Simulation summary

- K3Na(SeS)(CO3) (space group P3): r2SCAN meta-GGA volume 22.2 Å³/atom
- LaCoGe2 (space group Cmcm, orthorhombic): r2SCAN meta-GGA volume 19.4 Å³/atom
- LiGa2SbSe2 (space group I-4m2, tetragonal): r2SCAN+rVV10 volume 24.8 Å³/atom
- Ag2SnTe3 (space group C2/m, monoclinic): r2SCAN+rVV10 volume 26.2 Å³/atom
- Nb5Si2 (space group Cmce, orthorhombic): r2SCAN meta-GGA volume 16.7 Å³/atom
- Mg3Ti5N4 (space group P63/mmc, hexagonal): r2SCAN meta-GGA volume 13.0 Å³/atom
- MoSn3As6 (space group Cmmm, orthorhombic): r2SCAN+rVV10 volume 21.8 Å³/atom
- Ca2Cu2Si (space group C2/c, monoclinic): r2SCAN meta-GGA volume 19.5 Å³/atom
- YZn4Ge2 (space group R-3m, rhombohedral): r2SCAN meta-GGA volume 19.9 Å³/atom
- SrTi2H6 (space group P-1, triclinic): r2SCAN+rVV10 volume 10.5 Å³/atom
- Ni6MnFe2Si3O16 (space group R3m, rhombohedral): r2SCAN meta-GGA volume 9.7 Å³/atom
- VMn2Pd3 (space group Amm2, orthorhombic): r2SCAN meta-GGA volume 14.8 Å³/atom
- MgAl2SiN4 (space group Pc, monoclinic): HSE06 hybrid DFT volume 10.5 Å³/atom
- Cu4PdO5 (space group C2/c, monoclinic): HSE06 hybrid DFT volume 11.2 Å³/atom
- Nb2InSn (space group P2/m, monoclinic): r2SCAN meta-GGA volume 21.5 Å³/atom
- Sn2MoO4 (space group P21/c, monoclinic): r2SCAN+rVV10 volume 14.3 Å³/atom